crystal, case, functional, remark, total spin magnetic moment (q = -2) [μ_B], "shortest C···C separation across the vacancy, charge state -2 [angstrom]"
Si vacancy (V_Si) near the SiO2/4H-SiC(1-100) interface, "depth 1.0 Å on the 4H-SiC side of interface 1, 3C+1O coordination", HSE06, one site in one model; its rebonding leaves an atom further out short of a bond, 0.00, 1.58